{"formula": "TiVO3", "sg": "R3c", "xc": "HSE", "remark": "not the ground state", "calculated energy gap [eV]": 1.18}
{"formula": "TiAuZn4", "sg": "P6/mmm", "case": "on the lattice of ZrAuZn4", "xc": "r²SCAN", "ρ(300 K) [μΩ cm]": 31.7}